gas-phase reaction Ru(cyclo[CHCHCHCHN])(EtCp) + Si(OH)(OSiH3)3 → Ru(EtCp)(OH) + Si(OSiH3)3(cyclo[NCHCHCHCH]), second reactant: a molecular model of a lone silanol; surface modeled: silica by ωB97M-V//ωB97X-D3(BJ) → ratio of the Eckart tunneling-corrected to the uncorrected rate constant for the highest TS at 100 °C 1, ratio of the Eckart tunneling-corrected to the uncorrected rate constant for the highest TS at 200 °C 1, ratio of the Eckart tunneling-corrected to the uncorrected rate constant for the highest TS at 300 °C 1, ratio of the Eckart tunneling-corrected to the uncorrected rate constant for the highest TS at 400 °C 1